Calculated properties

crystal & space group & method & V/N [A^3/atom] \\
\hline
Ag9 Ni1 Ta2 & P4/mmm, No. 123 & PBEsol & 16.5 \\